DFT results

When Ni at the Σ9 (221)[1-10] symmetric tilt grain boundary in bcc Mo (one solute atom per 0.89 nm²) is calculated with DFT (PBEsol) (remark: the same calculation in r2SCAN missed its lab check), the segregation energy from a substitutional site in bulk Mo (negative if bound) (most stable site) is -1.88 eV.
When interfacial Mn in the Mo(110)/N-TiN(111) coincidence interface (N-terminated TiN) (solute occupying the most compressed Mo site, one per 0.98 nm², surface cells matched 14:13, rotated by 0.8°, TiN strained 0.2% and -2.7%) is calculated with DFT (r2SCAN) (remark: not checked against measurements; an idealized interface, with no sites tried inside the TiN), the segregation energy from a substitutional site in bulk Mo (negative if bound) is -0.04 eV.